DFT results

When Co2NiGa [P4/mmm] (on the lattice of Pt2NiGa) is calculated with r2SCAN, the longitudinal acoustic velocity (polycrystalline average) is 4.045 km s⁻¹, the polycrystalline shear wave velocity is 2.385 km s⁻¹ and the Debye temperature from elastic constants is 328.3 K.

When CeNi [Pm-3m] is calculated with PBEsol, the longitudinal acoustic velocity (polycrystalline average) is 3.288 km s⁻¹, the polycrystalline shear wave velocity is 0.707 km s⁻¹ and the Debye temperature from elastic constants is 90.52 K.

We ran PET-MAD-S 1.6 (machine-learned potential) on Ba2GaSbO6 [Fm-3m] and found that its longitudinal acoustic velocity (polycrystalline average) is 6.275 km s⁻¹, its polycrystalline shear wave velocity is 3.639 km s⁻¹ and its Debye temperature from elastic constants is 509.9 K.

When Ba2MoWO6 [Fm-3m] is calculated with PBEsol (remark: doubtful), the longitudinal acoustic velocity (polycrystalline average) is 6.220 km s⁻¹, the polycrystalline shear wave velocity is 3.396 km s⁻¹ and the Debye temperature from elastic constants is 479.5 K.

We ran r2SCAN on Fe2Ir5Si [Pbam] (remark: not the ground state) and found that its longitudinal acoustic velocity (polycrystalline average) is 5.021 km s⁻¹, its polycrystalline shear wave velocity is 2.486 km s⁻¹ and its Debye temperature from elastic constants is 348.2 K.

When Ag4MgSn [F-43m] is calculated with PET-OMat-S (machine-learned potential), the longitudinal acoustic velocity (polycrystalline average) is 3.588 km s⁻¹, the polycrystalline shear wave velocity is 1.718 km s⁻¹ and the Debye temperature from elastic constants is 211.2 K.

When MnNi2Ta [P4/mmm] is calculated with r2SCAN, the longitudinal acoustic velocity (polycrystalline average) is 5.379 km s⁻¹, the polycrystalline shear wave velocity is 2.976 km s⁻¹ and the Debye temperature from elastic constants is 425.5 K.

We ran MACE-MPA-0 (machine-learned potential) on F6MgSn [Fm-3m] and found that its longitudinal acoustic velocity (polycrystalline average) is 6.164 km s⁻¹, its polycrystalline shear wave velocity is 3.513 km s⁻¹ and its Debye temperature from elastic constants is 460.2 K.

When Al2CoNi [Fm-3m] is calculated with PET-OMat-S (machine-learned potential), the longitudinal acoustic velocity (polycrystalline average) is 6.431 km s⁻¹, the polycrystalline shear wave velocity is 3.304 km s⁻¹ and the Debye temperature from elastic constants is 483.0 K.

In experiments on GaP (F-43m), the longitudinal speed of sound is 6.32 km/s (298 K) and the transverse speed of sound is 3.75 km/s. In experiments on GaP (zincblende, F-43m), the Debye temperature is 460 K (300 K). We ran GFN1-xTB (tight binding) on NaCl-type GaP and found that its longitudinal acoustic velocity (polycrystalline average) is 5.338 km s⁻¹, its polycrystalline shear wave velocity is 2.811 km s⁻¹ and its Debye temperature from elastic constants is 352.8 K.

When Fe3Au8 [C2/m] is calculated with r2SCAN, the longitudinal acoustic velocity (polycrystalline average) is 3.491 km s⁻¹, the polycrystalline shear wave velocity is 1.409 km s⁻¹ and the Debye temperature from elastic constants is 187.2 K.

When Nb3Pd [Pm-3n] is calculated with SevenNet-0 (machine-learned potential), the longitudinal acoustic velocity (polycrystalline average) is 5.233 km s⁻¹, the polycrystalline shear wave velocity is 2.100 km s⁻¹ and the Debye temperature from elastic constants is 271.7 K.

We ran SevenNet-0 (machine-learned potential) on YGaF6 [Fm-3m] and found that its longitudinal acoustic velocity (polycrystalline average) is 6.582 km s⁻¹, its polycrystalline shear wave velocity is 3.346 km s⁻¹ and its Debye temperature from elastic constants is 432.0 K.

When CaIn3 [Pm-3m] is calculated with LDA, the longitudinal acoustic velocity (polycrystalline average) is 3.596 km s⁻¹, the polycrystalline shear wave velocity is 2.006 km s⁻¹ and the Debye temperature from elastic constants is 231.9 K.

When BaHgSiSr [F-43m] is calculated with BEEF-vdW, the longitudinal acoustic velocity (polycrystalline average) is 3.158 km s⁻¹, the polycrystalline shear wave velocity is 1.875 km s⁻¹ and the Debye temperature from elastic constants is 193.3 K.

When CoCu3Pt2 [Pmmm] is calculated with r2SCAN, the longitudinal acoustic velocity (polycrystalline average) is 4.575 km s⁻¹, the polycrystalline shear wave velocity is 2.244 km s⁻¹ and the Debye temperature from elastic constants is 320.4 K.

We ran PET-OMat-S (machine-learned potential) on FeRu7 [Fm-3m] and found that its longitudinal acoustic velocity (polycrystalline average) is 6.316 km s⁻¹, its polycrystalline shear wave velocity is 3.679 km s⁻¹ and its Debye temperature from elastic constants is 510.2 K.

We ran r2SCAN on FeIrZn4 [C2/m] and found that its longitudinal acoustic velocity (polycrystalline average) is 4.761 km s⁻¹, its polycrystalline shear wave velocity is 2.449 km s⁻¹ and its Debye temperature from elastic constants is 343.9 K.

We ran PBEsol on Ca8Cu [Fm-3m] and found that its longitudinal acoustic velocity (polycrystalline average) is 4.201 km s⁻¹, its polycrystalline shear wave velocity is 2.297 km s⁻¹ and its Debye temperature from elastic constants is 227.5 K.

When Al6Ga2Mn [P-62c] is calculated with PBEsol, the longitudinal acoustic velocity (polycrystalline average) is 6.492 km s⁻¹, the polycrystalline shear wave velocity is 3.854 km s⁻¹ and the Debye temperature from elastic constants is 511.6 K.

When Ir7Si6Y4 [Im-3m] is calculated with PET-OMAD-S (machine-learned potential), the longitudinal acoustic velocity (polycrystalline average) is 5.307 km s⁻¹, the polycrystalline shear wave velocity is 3.078 km s⁻¹ and the Debye temperature from elastic constants is 402.1 K.

When BCeRh3 [Pm-3m] is calculated with CHGNet 0.3.0 (machine-learned potential), the longitudinal acoustic velocity (polycrystalline average) is 4.863 km s⁻¹, the polycrystalline shear wave velocity is 1.531 km s⁻¹ and the Debye temperature from elastic constants is 209.2 K.

We ran PBEsol on CuSnSb [F-43m] and found that its longitudinal acoustic velocity (polycrystalline average) is 3.573 km s⁻¹, its polycrystalline shear wave velocity is 1.451 km s⁻¹ and its Debye temperature from elastic constants is 173.2 K.

When Ni7Re [Fm-3m] is calculated with SevenNet-0 (machine-learned potential), the longitudinal acoustic velocity (polycrystalline average) is 5.414 km s⁻¹, the polycrystalline shear wave velocity is 2.509 km s⁻¹ and the Debye temperature from elastic constants is 374.7 K.